crystal; system; functional; remark; isotropic hyperfine constant a_iso of ¹³⁹La [MHz]; anisotropic ¹³⁹La hyperfine coupling constant b (A∥ = a + 2b) [MHz]
hexagonal La₂O₃; N-vacancy pair (N(O)–V(La)), charge -3, spin 1/2, on the O site with 6 La at a mean 2.73 Å, about C1 symmetry, nucleus: La with 6 O at 2.37 to 2.78 Å and 1 N at 2.42 Å, 2.42 Å from the atom with the most spin; HSE06; the isotropic part lacks core polarization; 269; 65.8